DFT results

C30H20 (P-1), at 2 GPa by HSE06+D3 (remark: doubtful) => conduction-band effective mass 2.51 m₀
ordered MgZr0.5Ti0.5N2 (P2/m) by HSE06 => calculated min. direct gap 1.554 eV